According to r2SCAN+rVV10, a Br atom (bonded to Si; accepting an H bond from O; one of 3 alike) of intact adsorbed SiBr4 on amorphous HfO2 with a surface OH density of 6.7 nm⁻² (surface concentration Γ = 0.84 nm⁻²) (remark: one small patch, and a learned potential made the glass; at best metastable, as a reacted form is lower) has a bromine–silicon bond length of 2.42 Å, a H···acceptor distance of the hydrogen bond accepted from O of 2.41 Å and a z coordinate relative to the highest non-hydrogen atom of the slab without adsorbate of 0.4 Å.